DFT results

compound; symmetry; system; functional; result
nickel(II) selenide (NiSe); -; ultrathin sheet, +4% biaxial strain in its plane; LDA; "density of states within about 0.2 eV of the Fermi energy 1.748 states/eV per atom; E_strained − E_unstrained 7.083 meV/atom; avg. in-plane σ2D (tension > 0) 0.427 N/m"
rock-salt VC; Fm-3m; +1% biaxial strain in the (001) plane; LDA; "density of states within about 0.2 eV of the Fermi energy 0.546 states/eV per atom; average vF 4.788 10⁵ m/s; E_strained − E_unstrained 3.659 meV/atom; average in-plane stress (tensile positive) 7.780 GPa"